DFT-PBEsol gives La3Rh2InGa2 in Amm2 a Ga–neighbour distance averaged over the 10 closest atoms of 3.116 Å.